DFT results

At the G0W0 from r2SCAN level, antimony tetroxide (space group R32) shows a reduction in band dispersion at EF by G₀W₀ corrections to r²SCAN of -10 %, a G0W0 occupied bandwidth (r2SCAN starting point) of 13.23 eV and a G0W0 quasiparticle weight at the Fermi level (r2SCAN starting point) of 0.64. At the G0W0 from r2SCAN level, Ba4Hf3TaO12 (space group Im-3m) shows a reduction in band dispersion at EF by G₀W₀ corrections to r²SCAN of 4 %, a G0W0 occupied bandwidth (r2SCAN starting point) of 0.45 eV and a G0W0 quasiparticle weight at the Fermi level (r2SCAN starting point) of 0.60. At the G0W0 from r2SCAN level, Ta2O3F3 (space group C2/c) shows a reduction in band dispersion at EF by G₀W₀ corrections to r²SCAN of 5 %, a G0W0 occupied bandwidth (r2SCAN starting point) of 0.48 eV and a G0W0 quasiparticle weight at the Fermi level (r2SCAN starting point) of 0.58. According to G0W0 from r2SCAN, TlSrSn2O6 (space group Fm-3m) has a reduction in band dispersion at EF by G₀W₀ corrections to r²SCAN of -8 %, a G0W0 occupied bandwidth (r2SCAN starting point) of 9.96 eV and a G0W0 quasiparticle weight at the Fermi level (r2SCAN starting point) of 0.56. According to G0W0 from r2SCAN, AlGe3O8 (space group Immm) has a reduction in band dispersion at EF by G₀W₀ corrections to r²SCAN of 1 %, a G0W0 occupied bandwidth (r2SCAN starting point) of 10.41 eV and a G0W0 quasiparticle weight at the Fermi level (r2SCAN starting point) of 0.42. At the G0W0 from r2SCAN level, Ba2HgTaO6 (space group Fm-3m) shows a reduction in band dispersion at EF by G₀W₀ corrections to r²SCAN of -10 %, a G0W0 occupied bandwidth (r2SCAN starting point) of 4.72 eV and a G0W0 quasiparticle weight at the Fermi level (r2SCAN starting point) of 0.59. At the G0W0 from r2SCAN level, KCa3N12 (space group P6/mmm) shows a reduction in band dispersion at EF by G₀W₀ corrections to r²SCAN of 7 %, a G0W0 occupied bandwidth (r2SCAN starting point) of 1.72 eV and a G0W0 quasiparticle weight at the Fermi level (r2SCAN starting point) of 0.56. According to G0W0 from r2SCAN, RbHgCdF6 (space group F-43m) has a reduction in band dispersion at EF by G₀W₀ corrections to r²SCAN of -1 %, a G0W0 occupied bandwidth (r2SCAN starting point) of 7.03 eV and a G0W0 quasiparticle weight at the Fermi level (r2SCAN starting point) of 0.50. According to G0W0 from r2SCAN, Ta2O3N (space group Pn-3m) has a reduction in band dispersion at EF by G₀W₀ corrections to r²SCAN of 18 %, a G0W0 occupied bandwidth (r2SCAN starting point) of 0.79 eV and a G0W0 quasiparticle weight at the Fermi level (r2SCAN starting point) of 0.56. According to G0W0 from r2SCAN, BaTaO3 (space group Pm-3m) has a reduction in band dispersion at EF by G₀W₀ corrections to r²SCAN of 8 %, a G0W0 occupied bandwidth (r2SCAN starting point) of 1.12 eV and a G0W0 quasiparticle weight at the Fermi level (r2SCAN starting point) of 0.65. According to G0W0 from r2SCAN, K3BaHf2W2O12 (space group P-4m2) has a reduction in band dispersion at EF by G₀W₀ corrections to r²SCAN of 6 %, a G0W0 occupied bandwidth (r2SCAN starting point) of 0.31 eV and a G0W0 quasiparticle weight at the Fermi level (r2SCAN starting point) of 0.59. At the G0W0 from r2SCAN level, IST (space group Immm) shows a reduction in band dispersion at EF by G₀W₀ corrections to r²SCAN of 0.00 %, a G0W0 occupied bandwidth (r2SCAN starting point) of 7.04 eV and a G0W0 quasiparticle weight at the Fermi level (r2SCAN starting point) of 0.75. At the G0W0 from r2SCAN level, Ca5SnBr4 (space group I4/m) shows a reduction in band dispersion at EF by G₀W₀ corrections to r²SCAN of 0.00 %, a G0W0 occupied bandwidth (r2SCAN starting point) of 0.88 eV and a G0W0 quasiparticle weight at the Fermi level (r2SCAN starting point) of 0.64. At the G0W0 from r2SCAN level, TlGeO3 (space group Pm-3m) shows a reduction in band dispersion at EF by G₀W₀ corrections to r²SCAN of -6 %, a G0W0 occupied bandwidth (r2SCAN starting point) of 12.62 eV and a G0W0 quasiparticle weight at the Fermi level (r2SCAN starting point) of 0.63. At the G0W0 from r2SCAN level, Bi2O3F (space group Amm2) shows a reduction in band dispersion at EF by G₀W₀ corrections to r²SCAN of -8 %, a G0W0 occupied bandwidth (r2SCAN starting point) of 6.97 eV and a G0W0 quasiparticle weight at the Fermi level (r2SCAN starting point) of 0.58. According to G0W0 from r2SCAN, SbS2 (space group Fd-3m) has a reduction in band dispersion at EF by G₀W₀ corrections to r²SCAN of 0.00 %, a G0W0 occupied bandwidth (r2SCAN starting point) of 6.62 eV and a G0W0 quasiparticle weight at the Fermi level (r2SCAN starting point) of 0.66. At the G0W0 from r2SCAN level, K3SrHf2W2O12 (space group P-4m2) shows a reduction in band dispersion at EF by G₀W₀ corrections to r²SCAN of 6 %, a G0W0 occupied bandwidth (r2SCAN starting point) of 0.33 eV and a G0W0 quasiparticle weight at the Fermi level (r2SCAN starting point) of 0.59. At the G0W0 from r2SCAN level, SnNb3O8 (space group Pmmm) shows a reduction in band dispersion at EF by G₀W₀ corrections to r²SCAN of 6 %, a G0W0 occupied bandwidth (r2SCAN starting point) of 1.24 eV and a G0W0 quasiparticle weight at the Fermi level (r2SCAN starting point) of 0.60. At the G0W0 from r2SCAN level, NaBa2Nb4O12 (space group P4/mmm) shows a reduction in band dispersion at EF by G₀W₀ corrections to r²SCAN of 2 %, a G0W0 occupied bandwidth (r2SCAN starting point) of 0.43 eV and a G0W0 quasiparticle weight at the Fermi level (r2SCAN starting point) of 0.64. According to G0W0 from r2SCAN, Na3SrTa4O12 (space group Im-3) has a reduction in band dispersion at EF by G₀W₀ corrections to r²SCAN of 0.00 %, a G0W0 occupied bandwidth (r2SCAN starting point) of 0.46 eV and a G0W0 quasiparticle weight at the Fermi level (r2SCAN starting point) of 0.66. At the G0W0 from r2SCAN level, Ba2TiNb4O9 (space group P4/mmm) shows a reduction in band dispersion at EF by G₀W₀ corrections to r²SCAN of -11 %, a G0W0 occupied bandwidth (r2SCAN starting point) of 9.09 eV and a G0W0 quasiparticle weight at the Fermi level (r2SCAN starting point) of 0.65. At the G0W0 from r2SCAN level, Na2SrN6 (space group Immm) shows a reduction in band dispersion at EF by G₀W₀ corrections to r²SCAN of 14 %, a G0W0 occupied bandwidth (r2SCAN starting point) of 1.65 eV and a G0W0 quasiparticle weight at the Fermi level (r2SCAN starting point) of 0.51. At the G0W0 from r2SCAN level, InNb4O5F (space group P4/mmm) shows a reduction in band dispersion at EF by G₀W₀ corrections to r²SCAN of -2 %, a G0W0 occupied bandwidth (r2SCAN starting point) of 8.85 eV and a G0W0 quasiparticle weight at the Fermi level (r2SCAN starting point) of 0.64. At the G0W0 from r2SCAN level, PbSiAsO6 (space group P312) shows a reduction in band dispersion at EF by G₀W₀ corrections to r²SCAN of -3 %, a G0W0 occupied bandwidth (r2SCAN starting point) of 9.95 eV and a G0W0 quasiparticle weight at the Fermi level (r2SCAN starting point) of 0.58. At the G0W0 from r2SCAN level, RbHgZnF6 (space group F-43m) shows a reduction in band dispersion at EF by G₀W₀ corrections to r²SCAN of -2 %, a G0W0 occupied bandwidth (r2SCAN starting point) of 6.42 eV and a G0W0 quasiparticle weight at the Fermi level (r2SCAN starting point) of 0.50. According to G0W0 from r2SCAN, CsIn3F6 (space group Fm-3m) has a reduction in band dispersion at EF by G₀W₀ corrections to r²SCAN of -4 %, a G0W0 occupied bandwidth (r2SCAN starting point) of 1.96 eV and a G0W0 quasiparticle weight at the Fermi level (r2SCAN starting point) of 0.60. At the G0W0 from r2SCAN level, AsTeSe4 (space group C2/m) shows a reduction in band dispersion at EF by G₀W₀ corrections to r²SCAN of 0.00 %, a G0W0 occupied bandwidth (r2SCAN starting point) of 6.31 eV and a G0W0 quasiparticle weight at the Fermi level (r2SCAN starting point) of 0.69. According to G0W0 from r2SCAN, CdIn5S8 (space group F-43m) has a reduction in band dispersion at EF by G₀W₀ corrections to r²SCAN of -9 %, a G0W0 occupied bandwidth (r2SCAN starting point) of 1.68 eV and a G0W0 quasiparticle weight at the Fermi level (r2SCAN starting point) of 0.67. At the G0W0 from r2SCAN level, Cs3BaBi4O12 (space group Im-3m) shows a reduction in band dispersion at EF by G₀W₀ corrections to r²SCAN of -22 %, a G0W0 occupied bandwidth (r2SCAN starting point) of 12.06 eV and a G0W0 quasiparticle weight at the Fermi level (r2SCAN starting point) of 0.60.